r²SCAN gives the (001) surface of CuAl2AsSe2 (space group #119) an IP of 4.9 eV.